According to rVV10, a two-dimensional structure of Sc$_{2}$O$_{2}$ClBr (No. 25) (3 ML) (remark: doubtful) has an electron affinity (EA) of 4.56 eV.